Crystal; System; Method; Remark; Result
clean W(110); reaction thiophene → C4H4S* (with its ring open), in-plane cell area 1.13 nm²; RPBE//r²SCAN+rVV10; not checked against measurements; E(adsorbed products) − E(separated reactants) -2.71 eV
reaction Ru(acac)3* + O* → Ru(acac)2* + CH3C(O)2CHC(CH3)O* on Ru(10-15); acac: acetylacetonate; rev-vdW-DF2; this method puts whole depositions too far uphill; ΔEr (each adsorbed species calculated separately) -0.75 eV
hydroxylated α-cristobalite SiO₂(101) (single silanols, 4.9 OH/nm²); "reaction O-AlEt2* + H → O-AlEt(CH2CH2)* + H2 (hydrogen abstraction by a radical; following O-H* + AlEt3 → O-AlEt2* + C2H6; the grafted Al is bonded to one O and one OH of the surface), A_cell = 1.63 nm²"; HSE06-D3(BJ)//r²SCAN+rVV10; not checked against measurements; "ΔE_rxn (separated reactants → separated products) -0.21 eV; reaction energy ΔEr before product desorption, referenced to the separated reactants -0.26 eV; E_des of the gas-phase product 0.05 eV"
the reaction Ti(CH3)2Cp2* → Ti(cyclo[CCHCHCHCH])(CH3)2(Cp)* + H* on Si-terminated C54-TiSi2(111); -; rev-vdW-DF2; this method puts whole depositions too far uphill; ΔEr (each adsorbed species calculated separately) -0.26 eV